Calculated properties

- monoclinic O4SiTi (P2, #3), uniaxial strain ε = -1.2% along [010]: SevenNet-0 (machine-learned potential) strain energy per atom 0.538 meV/atom, axial stress under uniaxial loading (tensile positive) -0.845 GPa
- tetragonal HfO4Zr (P-4m2, #115), ε_biax = -1.5% in the (001) plane, all other strains zero: PBE strain energy per atom 9.974 meV/atom, avg. in-plane stress (+ = tension) -9.160 GPa
- rhombohedral C5Nb4Ta (R-3m, #166), +0.75% [11-20]/[0001] shear strain: PET-OMat-S (machine-learned potential) strain energy per atom 0.394 meV/atom, stress in shear 1.446 GPa
- tetragonal Ba3O9Ti2Zr (P4mm, #99), biaxial ε∥ = +2%, (001) plane: PBEsol strain energy per atom 9.303 meV/atom, avg. in-plane stress (+ = tension) 5.887 GPa
- monoclinic NbO8Sc2Ta (P2, #3), uniaxial [100] strain of +2.4%, laterally clamped: MACE-MPA-0 (machine-learned potential) strain energy per atom 5.406 meV/atom, axial stress under uniaxial loading (tensile positive) 5.968 GPa
- cubic HNa (Fm-3m, #225), biaxial ε∥ = +0.5%, (001) plane: SevenNet-0 (machine-learned potential) strain energy per atom 0.085 meV/atom, avg. in-plane stress (+ = tension) 0.194 GPa
- rutile-type O2W, biaxial ε∥ = +2.4%, (001) plane: PET-OMAD-S (machine-learned potential) strain energy per atom 23.11 meV/atom, avg. in-plane stress (+ = tension) 14.16 GPa
- cubic Co3Mn (Pm-3m, #221), biaxial ε∥ = +1%, (001) plane: MACE-MPA-0 (machine-learned potential) strain energy per atom 1.069 meV/atom, avg. in-plane stress (+ = tension) 1.472 GPa
- tetragonal Ge3Si (P-4m2, #115), ε_biax = -3% in the (001) plane, all other strains zero: PBE (remark: doubtful: it includes the strain energy of another functional's geometry) strain energy per atom 63.09 meV/atom
- Sr3Ti2SnO9 (P4/mmm), +2.4% uniaxial strain along [100]: PBE strain energy per atom 5.156 meV/atom, axial stress under uniaxial loading (tensile positive) 5.402 GPa
- orthorhombic Cd3HgS2Se2 (Pmm2, #25), ε_biax = +1.5% in the (100) plane, all other strains zero: MACE-MPA-0 (machine-learned potential) strain energy per atom 3.834 meV/atom, avg. in-plane stress (+ = tension) 1.392 GPa
- rhombohedral Li2NbO6Ta (R3, #146), biaxial ε∥ = -1.5%, (0001) plane: SevenNet-l3i5 (machine-learned potential) strain energy per atom 4.820 meV/atom, avg. in-plane stress (+ = tension) -4.469 GPa
- orthorhombic CdHgSSe (Pmm2, #25), ε_biax = +3.6% in the (001) plane, all other strains zero: vdW-DF-cx strain energy per atom 26.62 meV/atom, avg. in-plane stress (+ = tension) 4.096 GPa
- spinel CdGa2O4, uniaxial strain ε = -1% along [110]: PET-MAD-S 1.6 (machine-learned potential) strain energy per atom 0.613 meV/atom, axial stress under uniaxial loading (tensile positive) -1.652 GPa
- monoclinic GeSi5 (C2/m, #12), uniaxial strain ε = +2% along [010]: Tersoff (force field) strain energy per atom 3.592 meV/atom, axial stress under uniaxial loading (tensile positive) 2.834 GPa
- monoclinic CaNa2O4Sn (C2/m, #12), biaxial ε∥ = +1.6%, (010) plane: LDA (remark: doubtful: it includes the strain energy of another functional's geometry) strain energy per atom 10.06 meV/atom
- monoclinic Cd4S3Se (C2/m, #12), biaxial ε∥ = -1%, (001) plane: r2SCAN strain energy per atom 2.136 meV/atom, avg. in-plane stress (+ = tension) -1.437 GPa
- cubic CdF2, biaxial ε∥ = +1%, (111) plane: PET-OMat-S (machine-learned potential) strain energy per atom 0.608 meV/atom, avg. in-plane stress (+ = tension) 0.728 GPa
- hexagonal N5Nb4Ta (P-6m2, #187), biaxial ε∥ = +1%, (0001) plane: PET-OMat-S (machine-learned potential) strain energy per atom 4.788 meV/atom, avg. in-plane stress (+ = tension) 6.815 GPa
- tetragonal Na4SSe (P4/mmm, #123), biaxial ε∥ = +2%, (001) plane: PET-MAD-S 1.6 (machine-learned potential) strain energy per atom 3.313 meV/atom, avg. in-plane stress (+ = tension) 1.064 GPa
- trigonal Ge2Si3Sn (P3m1, #156), biaxial ε∥ = +1%, (0001) plane: PBEsol strain energy per atom 2.237 meV/atom, avg. in-plane stress (+ = tension) 1.594 GPa
- Cd4Se3Te (P3m1), +3% uniaxial strain along [0001]: r2SCAN strain energy per atom 4.866 meV/atom, axial stress under uniaxial loading (tensile positive) 1.752 GPa
- monoclinic N4Si2Zr (Pm, #6), uniaxial [100] strain of +2%, laterally clamped: PET-OMAD-S (machine-learned potential) strain energy per atom 2.345 meV/atom, axial stress under uniaxial loading (tensile positive) 2.847 GPa
- rhombohedral Mg3O8Sn2Zn (R-3m, #166), uniaxial [0001] strain of +1.6%, laterally clamped: PET-OMat-S (machine-learned potential) strain energy per atom 2.371 meV/atom, axial stress under uniaxial loading (tensile positive) 4.012 GPa
- HfO2 (P42/nmc), -1.5% biaxial strain in the (110) plane: PBE strain energy per atom 7.014 meV/atom, avg. in-plane stress (+ = tension) -6.555 GPa
- tetragonal Mo2NbO10V (P4mm, #99), +1.2% [001]/[100] shear strain: CHGNet 0.3.0 (machine-learned potential) (remark: doubtful: it relaxed to a cell whose proportions differ from the given one's by over 8%) strain energy per atom 0.130 meV/atom, stress in shear 0.274 GPa
- tetragonal Cl5CsSn2 (I4/mcm, #140), biaxial ε∥ = +1%, (001) plane: PET-OMat-S (machine-learned potential) strain energy per atom 0.464 meV/atom, avg. in-plane stress (+ = tension) 0.220 GPa
- ferroelectric orthorhombic O2Zr, biaxial ε∥ = -1%, (100) plane: PET-OMat-S (machine-learned potential) strain energy per atom 2.946 meV/atom, avg. in-plane stress (+ = tension) -4.046 GPa
- orthorhombic Ge5SiSn4 (Imm2, #44), uniaxial [010] strain of +3%, laterally clamped: GFN1-xTB (tight binding) strain energy per atom 7.012 meV/atom, axial stress under uniaxial loading (tensile positive) 2.658 GPa
- rhombohedral BiSb7Te12 (R3m, #160), biaxial ε∥ = +2%, (0001) plane: PBE+D3(BJ) strain energy per atom 5.269 meV/atom, avg. in-plane stress (+ = tension) 1.311 GPa
- delafossite CuInO2 (R-3m), +1% biaxial strain in the (0001) plane: PBE strain energy per atom 0.890 meV/atom
- rhombohedral GaIn3O6 (R3, #146), ε_biax = +1.6% in the (10-10) plane, all other strains zero: PBEsol strain energy per atom 6.393 meV/atom, avg. in-plane stress (+ = tension) 5.632 GPa